Task: estimate the r2SCAN result for Ti6CuTeSe (P-6).
Answer: density ρ 6.173 g/cm³, average nearest-neighbor distance 2.589 Å, unit-cell edge length a 6.982 Å, unit-cell edge length c 3.551 Å, average nearest-neighbor distance around Te (CN = 9) 2.804 Å and average nearest-neighbor distance around Se (CN = 9) 2.677 Å

Q: What does PBEsol give for YIr2O6 (P-31m) (remark: not the ground state)?
A: The cell volume per atom is 12.3 Å³/atom.

Task: estimate the PBEsol result for K substituting for Hf in HfNi2Si2 (I4/mmm) (1 in 5).
Answer: average DOS within approximately ±0.4 eV of the Fermi level 0.592 states/eV per atom

Q: What does r2SCAN give for Ta2WCo12 (I4/m) (remark: doubtful: it includes the strain energy of another functional's geometry)?
A: The ΔE_f is 0.04 eV atom⁻¹.